Computed values

| compound | space group | system | theory | remark | axial ⁹¹Zr hyperfine coupling b (A∥ = a + 2b) [MHz] |
|---|---|---|---|---|---|
| m-zirconium oxide | - | N on the O site paired with N on the O site, charge +3, spin 1/2, on the O site with 3 Zr at a mean 2.09 Å and the O site with 3 Zr at a mean 2.09 Å, about C1 symmetry, nucleus: Zr with 5 O at 2.01 to 2.13 Å and 2 N at 2.30 to 2.36 Å, 2.3 Å from the atom with the most spin | DD-PBE0 on HSE06 geometries | the isotropic part lacks core polarization | -11.2 |
| α-aluminium oxide | - | Zr on the Al site paired with Ge on the Al site, charge +1, spin 1/2, about C3 symmetry, nucleus: Zr with 6 O at 2.04 to 2.08 Å, part of the defect, 2.74 Å from the atom with the most spin | HSE06 hybrid DFT | this charge is never the stable one; the isotropic part lacks core polarization | -1.75 |
| hafnium zirconate (HfZrO4) | Pc | La on the Hf site paired with C on the O site, polar orthorhombic phase, Hf and Zr in alternate (001) planes, charge 0, spin 1/2, on the O site with 2 Hf and 2 Zr at a mean 2.19 Å, about C1 symmetry, nucleus: Zr with 7 O at 2.00 to 2.58 Å and 1 C at 2.15 Å, 2.15 Å from the atom with the most spin | PBEsol on HSE06 geometries | this charge is never the stable one; the isotropic part lacks core polarization | -1.30 |
| cubic yttrium(III) oxide | - | Zr on the Y site paired with Si on the Y site, charge +1, spin 1/2, on the Y site with 6 O at a mean 2.28 Å and the Y site with 6 O at a mean 2.28 Å, about C1 symmetry, nucleus: Zr with 6 O at 2.05 to 2.76 Å, part of the defect and with the most spin | HSE06 hybrid DFT | hardly checked against measurements for such a metal; this charge is never the stable one; the orbital term is left out, and may be large; the isotropic part lacks core polarization | -13.0 |